Computed values

Crystal  Space group  System  Functional  Remark  Result  expt.
Sr2LaFe3O9  P-3m1  Mn substitutional on Fe (Mn_Fe) (site 1 of 2), site fraction 1/9  r2SCAN+rVV10  -  D(E) averaged from about 0.4 eV below to about 0.4 eV above EF 0.194 states/eV per atom; spin polarization near EF -9.75 %; net spin magnetization integrated over the cell 35.62 μ_B; highest spin moment of any atom 3.429 μ_B  -
Ba2CuN2  I4/mmm  Sr substitutional on Ba (Sr_Ba), site fraction 1/10  r2SCAN+SOC  -  ΔE_sub -0.13 eV  -
stishovite (silica)  P4_2/mnm  (100) face, 10.5 Å thick film  revTPSS  -  electron affinity 3.60 eV  SiO2 (amorphous): electron affinity = 0.9 eV (300 K, approximate)
Sn2Pt3S3Se7  P3m1  neutral Pt interstitial, 45-atom cell, from the pure elements  r2SCAN+rVV10  doubtful: the cells may differ in a second way, such as a distortion that only some of them made, so their differences needn't come from the stated change  E_f 1.08 eV  -
CuCd6InO8  P-42m  Na substitutional on Cd (Na_Cd) (site 3 of 3), site fraction 1/12  HSE06 hybrid DFT  -  D(E) averaged from about 0.4 eV below to about 0.4 eV above EF 0.044 states/eV per atom; spin polarization near EF -7.68 %; net spin magnetization integrated over the cell 1.999 μ_B; highest spin moment of any atom 0.757 μ_B  -
BaMgCu2  R-3m  (11-20) surface, 6.8 Å film  HSE06 hybrid DFT  -  calculated E_gap 0.00 eV  -
Ti5NbC3N3  P3m1  neutral vacancy on the N sublattice (V_N) (site 2 of 3), 48-atom host supercell  DFT (PBEsol)  -  D(E) averaged from about 0.4 eV below to about 0.4 eV above EF 0.329 states/eV per atom  -
Ca2Mg3Ga  R-3m  -  rev-vdW-DF2  -  D(E) averaged from about 0.4 eV below to about 0.4 eV above EF 0.640 states/eV per atom  -